Simulation summary

formula & symmetry & system & functional & result \\
\hline
Hf$_8$CN$_4$ & R$\bar{3}$m & - & BEEF-vdW & DOS within ~0.4 eV of E$_F$ 0.441 states/eV per atom \\
Zr$_2$InSn & P4/mmm & Pb at the In position, 1 in 8 & r2SCAN & cell length a 4.505 Å; c 4.372 Å; average nearest-neighbor distance at the 12-coordinate dopant site 3.181 Å; lattice volume change on a per-atom basis 0.566 % \\
Ti$_3$AlC$_2$ MAX phase & - & Sn at the Ti position (3-fold site), 1 in 24 & r2SCAN & cell length a 3.075 Å; c 18.70 Å; average nearest-neighbor distance at the 3-coordinate dopant site 2.310 Å; lattice volume change on a per-atom basis 0.761 % \\
Ag$_3$AsS$_4$ & Pmn2$_1$ & (100) surface, 15.5 Å film & HSE06 & calculated direct band gap 2.170 eV \\
RuIr & P$\bar{3}$m1 & (10$\bar{1}$0) surface, 7.0 Å film & r2SCAN & WF 5.1 eV \\
Li2AgAsSe2S2 & Fmm2 & - & HSE06 & formation energy from the elements -0.6 eV per atom \\
Ba$_2$ZrRuO$_6$ & I4/mmm & H at the O position, 1 in 18 & r2SCAN & substitution energy 3.3 eV \\
Tl$_2$Pb$_2$Se$_3$ & C2/m & (110) surface, 12.4 Å film & r²SCAN+SOC & calculated direct band gap 1.300 eV \\
TiNbMo$_6$ & Amm2 & neutral Ti antisite on the Mo site (site 4 of 4), 32-atom cell & r2SCAN & average displacement of first-nearest-neighbor atoms away from the defect site 0.026 Å; greatest distance moved by any host atom 0.033 Å \\
YAu$_5$ & F$\bar{4}$3m & Ni at the Au position (6-fold site), 20% Ni & r2SCAN & DOS within ~0.4 eV of E$_F$ 0.473 states/eV per atom \\
Cs$_3$AuO & P6$_3$/mmc & - & r²SCAN50 & calculated largest energy gap near the Fermi level 5.019 eV; calculated HOMO-LUMO gap 5.019 eV \\
Ta4Mo & R-3m & (10-11) surface, 11.5 Å film & r2SCAN & E$_{surf}$ 3.0 J/m² \\